Calculated properties

| Formula | Space group | System | Theory | Remark | Result |
|---|---|---|---|---|---|
| AuHfN | - | (010) thin film, about 10 Å thick (on the ordered crystal's own axes), with Ag for the outermost Au | PBEsol | - | electron work function 3.7 eV |
| Nb$_{2}$Ca$_{2}$O$_{7}$ | C2/m | (110) slab, 10.9 Å film | r2SCAN | - | E$_{surf}$ 0.8 J/m^2 |
| Ge4Se7O | P1 | - | HSE06 | - | theoretical E$_{g}$ 2.2 eV |
| AgSbTe$_{2}$ | Fd-3m | (110) slab, 9.0 Å film | PBEsol | - | E$_{surf}$ 0.3 J/m^2 |
| ScSeS | P-1 | (100) surface, 11.2 Å film | LDA | doubtful: it includes the strain energy of another functional's geometry | E$_{surf}$ 0.8 J/m^2 |
| Ga$_{4}$ZnLiCo$_{6}$ | I4/mmm | - | HISS | - | average volume per atom 11 Å^3/atom |
| NiPt$_{2}$Ta | F222 | - | r2SCAN | - | average volume per atom 15 Å^3/atom |
| In$_{4}$AgZr$_{5}$ | P4/mmm | - | r2SCAN+rVV10 | - | near-Fermi-level density of states (DOS, window half-width ≈ 0.2 eV) 0.589 states/eV per atom |
| VNb$_{4}$TaN$_{6}$ | R3 | Fe substituting for vanadium ($\mathrm{Fe_{V}}$), 1 in 4 | r2SCAN | - | near-Fermi-level density of states (DOS, window half-width ≈ 0.4 eV) 0.209 states/eV per atom; near-E$_{F}$ spin polarization 2.24 %; total spin moment per cell 2.65 μB; maximum spin magnetic moment on a single atom 3.180 μB |
| RuSrP | P4/nmm | (100) slab, 8.0 Å film | r2SCAN+SOC | - | E$_{surf}$ 1.2 J/m^2 |
| Al$_{2}$Pt$_{2}$MgCa | P-3m1 | (10-10) slab, 11.4 Å film | LDA | doubtful | near-Fermi-level density of states (DOS, window half-width ≈ 0.2 eV) 0.497 states/eV per atom |
| Y$_{8}$Si$_{3}$Te$_{4}$Se | R-3m | neutral Y vacancy ($\mathrm{V_{Y}}$) (next to 3 Si and 3 Te), 32-atom cell, from the pure elements | PET-MAD-S 1.6 (machine-learned potential) | - | formation energy 4.0 eV |
| A15 SnNb$_{3}$ | - | Ta substituting for Nb ($\mathrm{Ta_{Nb}}$), 1 in 24 | r2SCAN | - | unit-cell parameter a 5.304 Å; per-atom volume change ΔV/V$_{0}$ -0.045 % |
| Pt$_{3}$W | P6$_{3}$/mmc | (10-10) slab, 9.5 Å film | HSE06 | - | near-Fermi-level density of states (DOS, window half-width ≈ 0.2 eV) 0.422 states/eV per atom |
| CoUGe | Pnma | (010) slab, 6.5 Å film | rVV10 | doubtful: it includes the strain energy of another functional's geometry | E$_{surf}$ 1.5 J/m^2 |
| Ag$_{4}$Sr | I4/mmm | (100) slab, 8.6 Å film | HISS+SOC | - | electron work function 3.3 eV |
| Ga$_{2}$TiF$_{8}$ | C2/m | - | DSH | - | theoretical largest gap near E$_{F}$ 5.137 eV; theoretical energy gap between occupied and unoccupied states 5.137 eV |
| Ta3Si2 | P4/mbm | neutral Ta vacancy (6-fold site), 30-atom cell | HISS | - | near-Fermi-level density of states (DOS, window half-width ≈ 0.4 eV) 0.303 states/eV per atom |
| NiPt$_{9}$Sc$_{2}$ | P4/mmm | Ti substituting for Sc ($\mathrm{Ti_{Sc}}$), 1 in 4 | vdW-DF2 | doubtful | near-E$_{F}$ spin polarization -7.06 %; total spin moment per cell 1.357 μB; maximum spin magnetic moment on a single atom 0.396 μB |
| SrB2PtO6 | R-3 | In substituting for B, 1 in 8 | HSE06 | - | energy of substitution 4.4 eV |
| YAsO | Imm2 | (100) slab, 5.9 Å film | PBEsol | doubtful: the cell's symmetry or starting geometry may have kept it from a lower structure | near-Fermi-level density of states (DOS, window half-width ≈ 0.2 eV) 0.228 states/eV per atom |
| Fe$_{5}$B$_{2}$ | Cmmm | (100) slab, 7.2 Å film | HSE06 | - | total magnetic moment per atom 2.0 μB/atom |
| Sn$_{3}$Pd$_{2}$Y$_{3}$ | P-62m | (10-10) slab, 13.1 Å film | HSE06 | doubtful: it includes the strain energy of another functional's geometry | E$_{surf}$ 1.3 J/m^2 |
| BiPbO$_{2}$F | P2$_{1}$/m | neutral F vacancy ($\mathrm{V_{F}}$), 30-atom cell | AK13 | - | total spin moment per cell 1 μB; maximum spin magnetic moment on a single atom 0.077 μB |
| Zn$_{2}$ScSbO$_{6}$ | R3 | neutral Sb vacancy ($\mathrm{V_{Sb}}$), 40-atom cell | HSE06 | - | theoretical largest gap near E$_{F}$ 2.109 eV; theoretical energy gap between occupied and unoccupied states 0.724 eV; total spin moment per cell 5 μB; maximum spin magnetic moment on a single atom 0.801 μB |
| PrCu2Sn2 | P4/nmm | - | SOGGA | - | total magnetic moment per atom 0.4 μB/atom |
| Ga$_{5}$Ge | Cmmm | (010) slab, 11.9 Å film | HSE06 | doubtful: it includes the strain energy of another functional's geometry | E$_{surf}$ 0.5 J/m^2 |
| Ga$_{4}$NP$_{2}$As | P3m1 | neutral Ga interstitial ($\mathrm{Ga_{i}}$), 32-atom cell | vdW-DF-C09 | - | near-Fermi-level density of states (DOS, window half-width ≈ 0.4 eV) 0.102 states/eV per atom |
| Al$_{3}$InZn$_{4}$Sr$_{2}$ | P-4m2 | neutral Sr interstitial ($\mathrm{Sr_{i}}$), 30-atom cell | PBEsol | - | near-Fermi-level density of states (DOS, window half-width ≈ 0.4 eV) 0.368 states/eV per atom |
| CuPdSrAsSb | P4/nmm | (100) slab, 6.8 Å film | vdW-DF3-opt1 | - | theoretical E$_{g}$ 0.0 eV |
| ordered MgSe$_{0.5}$Te$_{0.5}$ | P4/mmm | (110) slab, 14.3 Å film | HSEsol | - | theoretical E$_{g}$ 1.7 eV |
| SnTi$_{3}$ | Pm-3m | Pt substituting for Sn ($\mathrm{Pt_{Sn}}$), 11.1% Pt | PBEsol | - | near-Fermi-level density of states (DOS, window half-width ≈ 0.4 eV) 1.383 states/eV per atom |